When monoclinic Zr8C3O2 (C2/m) is calculated with r2SCAN, the computed bandgap energy is 0.00 eV. We ran HSE06 on cubic Ca6SnO8 (Fm-3m) and found that its computed bandgap energy is 4.92 eV.